Computed values

Within r2SCAN, Ba2Sr2AgAuO4F2 (space group C2/m) (m/n superlattice, m = 4, n = 4) is found to have a ΔHf of -2.5 eV atom⁻¹.

Within r2SCAN, CdHgAs2P2 (space group C2) (m/n superlattice, m = 1, n = 1) is found to have a ΔHf of 0.0 eV atom⁻¹.

Within PBEsol, Zr6FeSe2 (space group P-62m) is found to have a ΔHf of -0.8 eV atom⁻¹.

MgFePdPt (space group Pmmm) (m/n superlattice, m = 1, n = 1) was studied in PET-OMat-S (machine-learned potential), where its volume per atom equals 15 Å³/atom.

YScTa2Ir4Sb4 (space group Pm) (1 + 1 superlattice) was studied in PET-MAD-S 1.6 (machine-learned potential), where its Voigt–Reuss–Hill shear modulus equals 59.47 GPa, its aggregate Young's modulus Y (VRH) equals 155.2 GPa, its highest zone-center phonon frequency of the computed cell equals 236.5 cm⁻¹, its Poisson's ratio from the Hill-averaged bulk and shear moduli equals 0.305, its polycrystalline longitudinal sound velocity equals 4.285 km s⁻¹ and its transverse acoustic velocity vT in polycrystalline form equals 2.271 km s⁻¹.

MnOF2 (space group P4/mmm) was studied in SCAN+rVV10, where its density of states within about 0.4 eV of the Fermi energy equals 0.346 states/eV per atom, its spin polarisation near the Fermi level equals 100 % and its largest single-site spin moment (m_max) equals 3.074 Bohr magnetons.

Na2TiAlTe4 (space group P-3m1) (1 + 1 superlattice) was studied in MACE-MPA-0 (machine-learned potential), where its bulk modulus B0 equals 29 GPa.

MoPt2-type VNi2 was studied in optB86b-vdW, where its density of states within about 0.4 eV of the Fermi energy equals 0.881 states/eV per atom.

RbKBa2P2 (space group P-4m2) (m/n superlattice, m = 1, n = 1) was studied in vdW-DF-cx, where its effective mass of electrons equals 0.26 m_e.

TiCo2Rh (space group P4/mmm) was studied in LDA, where its volume per atom equals 12 Å³/atom.

Mn2FePb3 (space group Cmmm) was studied in HSE06, where its density of states within about 0.4 eV of the Fermi energy equals 0.314 states/eV per atom, its spin polarisation near the Fermi level equals 2.12 % and its largest single-site spin moment (m_max) equals 3.924 Bohr magnetons.

Within HSE06, gallium orthovanadate (space group I-4) is found to have a photon energy at which the absorption coefficient reaches 10 μm⁻¹ of 5.414 eV, a power reflection coefficient at 589 nm of 6.061 %, an index of refraction at 589 nm of 1.653, an extinction coefficient at 589 nm of 0.000, an index of refraction at 193 nm of 1.730 and an extinction coefficient at 193 nm of 0.196.

Within r²SCAN+D3(BJ), a nanosheet of TaNbCSe2 (bilayer, parallel stacking, Se over Nb) (remark: doubtful) is found to have a work function of 5.1 eV.

MoPdPt (space group Cmmm) (m/n superlattice, m = 1, n = 1) was studied in PBEsol, where its theoretical VBM–CBM gap equals 0.0 eV.

Within vdW-DF-C09, lead zirconium oxide (space group Amm2) is found to have a hole conductivity effective mass (directional harmonic mean) of 0.595 m_e.

MnCoSi (space group Pnma) was studied in PBEsol, where its ΔHf equals -0.5 eV atom⁻¹.

Pt6AgAu (space group P4/mmm) (m/n superlattice, m = 1, n = 1) was studied in PBEsol, where its theoretical VBM–CBM gap equals 0.0 eV.

Within HSE06, TaNbAl6 (space group P4/nmm) (m/n superlattice, m = 2, n = 2) is found to have a bulk modulus B0 of 139 GPa.

Within HSE06, Yb2PdPtSb2 (space group Pmn21) (m/n superlattice, m = 2, n = 2) is found to have a theoretical VBM–CBM gap of 0.0 eV.

Within r2SCAN, YLu (space group P-6m2) (1 + 1 superlattice) is found to have a ΔHf of 0.0 eV atom⁻¹.

Within PET-OMAD-S (machine-learned potential), Zr8Rh2CuAg (space group Pmma) (m/n superlattice, m = 2, n = 2) is found to have a Voigt–Reuss–Hill shear modulus of 44.41 GPa, an aggregate Young's modulus Y (VRH) of 118.8 GPa, a Poisson's ratio from the Hill-averaged bulk and shear moduli of 0.338, a polycrystalline longitudinal sound velocity of 4.755 km s⁻¹, a transverse acoustic velocity vT in polycrystalline form of 2.354 km s⁻¹ and an elastic Debye temperature θD of 294.2 K.

Within LDA, YGaSi2 (space group P4/mmm) (remark: doubtful: it includes the strain energy of another functional's geometry) is found to have a ΔHf of -0.4 eV atom⁻¹.

Within PBEsol, IrCd2Sn2 (space group Aea2) (1 + 1 superlattice) is found to have a density of states within about 0.4 eV of the Fermi energy of 0.519 states/eV per atom.

Y4Zn2MgAl (space group P4/mmm) (m/n superlattice, m = 1, n = 1) was studied in mBEEF (remark: doubtful: it includes the strain energy of another functional's geometry), where its ΔHf equals -0.4 eV atom⁻¹.

BaMg2AuZn (space group I4mm) was studied in r2SCAN, where its ΔHf equals -0.4 eV atom⁻¹.

Mg2Cd2SSe3 (space group Cm) was studied in GLLB-SC, where its effective mass of electrons equals 0.18 m_e.

A nanosheet of SrH2S2 was studied in r²SCAN+rVV10, where its electron affinity χ equals 1.0 eV.

AlGaSnBi2 (space group P4/nmm) (m/n superlattice, m = 1, n = 1) was studied in PET-OMAD-S (machine-learned potential), where its ΔHf equals 0.1 eV atom⁻¹.

Within HSE06, Ti6MoFe (space group Pm-3) is found to have a ΔHf of 0.3 eV atom⁻¹.

MnV2Mo (space group Immm) was studied in PET-OMat-S (machine-learned potential), where its bulk modulus B0 equals 215 GPa.

ZnRuPt3 (space group P2/m) (m/n superlattice, m = 1, n = 1) was studied in SevenNet-0 (machine-learned potential), where its Voigt–Reuss–Hill shear modulus equals 36.99 GPa, its aggregate Young's modulus Y (VRH) equals 104.6 GPa, its Poisson's ratio from the Hill-averaged bulk and shear moduli equals 0.414, its polycrystalline longitudinal sound velocity equals 3.893 km s⁻¹, its transverse acoustic velocity vT in polycrystalline form equals 1.493 km s⁻¹ and its elastic Debye temperature θD equals 204.2 K.

LaFeO3 (space group Pm-3m) was studied in vdW-DF2, where its theoretical VBM–CBM gap equals 0.0 eV.